{"formula": "Mg2SrAs2", "sg": "P-3m1", "case": "(10-11) face, 16.9 Å film", "xc": "LDA", "electron affinity [eV]": 2.7}